First-principles data

| formula | space group | functional | result |
|---|---|---|---|
| Ni5MgP3 | Cmcm, orthorhombic | r2SCAN | interband ε2 (0.5 eV) 71; interband ε2 (0.75 eV) 42; interband ε2 (1 eV) 33; interband ε2 (1.25 eV) 29; interband ε2 (1.5 eV) 25; interband ε2 (2 eV) 18 |
| Sc4Ir2In5 | P2/m | r2SCAN | interband ε2 (0.5 eV) 105; interband ε2 (0.75 eV) 54; interband ε2 (1 eV) 34; interband ε2 (1.25 eV) 25; interband ε2 (1.5 eV) 23; interband ε2 (2 eV) 16 |
| Ga2PdY2 | P4/mbm, tetragonal | r2SCAN | interband ε2 (0.5 eV) 38; interband ε2 (0.75 eV) 44; interband ε2 (1 eV) 31; interband ε2 (1.25 eV) 23; interband ε2 (1.5 eV) 21; interband ε2 (2 eV) 18 |
| CaAg6O8 | Fm-3m | r2SCAN | interband ε2 (0.5 eV) 17; interband ε2 (0.75 eV) 5.2; interband ε2 (1 eV) 4.0; interband ε2 (1.25 eV) 2.0; interband ε2 (1.5 eV) 2.9; interband ε2 (2 eV) 4.1 |
| Al5Ni6Ti | Immm, orthorhombic | r2SCAN | interband ε2 (0.5 eV) 88; interband ε2 (0.75 eV) 45; interband ε2 (1 eV) 23; interband ε2 (1.25 eV) 20; interband ε2 (1.5 eV) 17; interband ε2 (2 eV) 15 |
| InSr2Si2 | Cmmm, orthorhombic | r2SCAN | interband ε2 (3 eV) 10; interband ε2 (5 eV) 5.0 |
| PbCdLi2 | Fm-3m, cubic | r2SCAN | interband ε2 (3 eV) 5.5; interband ε2 (5 eV) 3.4 |
| Zn4Au3Cu | R-3m, rhombohedral | r2SCAN | interband ε2 (3 eV) 12; interband ε2 (5 eV) 3.9 |